compound & case & method & remark & result \\
\hline
one-monolayer-thick NbOI$_2$ nanosheet adopting the NbOI$_2$ structure type & ε = +4% along the halide-bridged direction, metal-oxygen chain axis held fixed, relaxed from a polar initial structure & r2SCAN+rVV10 & not checked against measurements & shortest Nb-O distance (Nb with 6 neighbors) 1.84 Å; longest Nb-O distance (Nb with 6 neighbors) 2.05 Å; shortest Nb-I distance (Nb with 6 neighbors) 2.78 Å; longest Nb-I distance (Nb with 6 neighbors) 2.93 Å \\
an NbOI2-type monolayer of NbOClI (Cl and I on alternate bridges, with the metals paired across Cl) & relaxed from a polar start & r2SCAN+rVV10 & not checked against measurements & shortest Nb-O distance (Nb with 6 neighbors) 1.83 Å; longest Nb-O distance (Nb with 6 neighbors) 2.04 Å; Nb-Cl distance (Nb with 6 neighbors) 2.45 Å; Nb-I distance (Nb with 6 neighbors) 2.88 Å \\